Simulation summary

LiGaS2 in I-42d, (102) surface / r2SCAN+rVV10 / surface energy 0.74 J m⁻²
Heusler Co<sub>2</sub>TaAl(111) slab / r²SCAN / workfunction 4.54 eV
LiBa2ScO4 in P4/mmm / r²SCAN / average volume per atom 17.0 Å^3/atom
Cu<sub>2</sub>In<sub>2</sub>SeS<sub>3</sub>(11-1) slab in C2 / r2SCAN+rVV10 / surface energy 0.63 J m⁻²
CoAs in P6<sub>3</sub>/mmc / r²SCAN / magnetization M 0.00 Bohr magnetons per atom
Ca<sub>3</sub>Mg<sub>2</sub>Cu<sub>2</sub>P<sub>4</sub> in P-3m1 / r²SCAN / magnetization M 0.00 Bohr magnetons per atom
BiRu<sub>2</sub>O<sub>6</sub> in P-31m / r²SCAN / volumetric mass density 7.31 g/cm3 / energy above the convex hull of competing phases 28 meV atom⁻¹ / cohesive energy (E<sub>coh</sub>) 4.71 eV atom⁻¹
Rb<sub>3</sub>Tl<sub>3</sub>Bi<sub>2</sub>(010) slab in Cmcm / r²SCAN (remark: on (010), next to Tl) / E<sub>ads</sub>(dissociated H<sub>2</sub>, adjacent fragments, r2SCAN) 0.56 eV
Ho(TeO<sub>3</sub>)Cl in Pnma / r2SCAN+rVV10 / bulk modulus B<sub>0</sub> 51 GPa
Ba<sub>2</sub>Sn<sub>3</sub>S<sub>8</sub>(10-2) slab in Pc / r²SCAN (remark: perhaps lowered by a distortion) / surface energy 0.27 J m⁻²
Ti<sub>4</sub>Pb(001) slab in I4/m / r²SCAN / surface energy 1.65 J m⁻²
CeRhGa(001) slab in Pnma / r²SCAN / surface energy 1.36 J m⁻²
TlPO<sub>3</sub> in P-42<sub>1</sub>c / a search for surface states (r2SCAN) / calculated extent of unoccupied surface states into the band gap 0.01 eV / calculated in-gap extent of occupied surface states above the bulk VBM 0.03 eV / calculated total in-gap energy width of surface states 0.04 eV
Ni<sub>25</sub>Si<sub>9</sub> in P-3 / r²SCAN / enthalpy of formation -0.44 eV atom⁻¹
GaRuO<sub>4</sub> in P2<sub>1</sub>/c, double counting: following, kelvin: 600 / r2SCAN+DMFT at 600 K, paramagnetic / DMFT spectral gap in the paramagnetic state 0.0 eV / largest long-lived local moment along one axis in paramagnetic DMFT 2.17 μ_B / largest equal-time local moment along one axis in DMFT 2.54 μ_B
Cs<sub>3</sub>Hg<sub>4</sub>(20-1) slab in C2/m / r2SCAN+rVV10 / workfunction 1.76 eV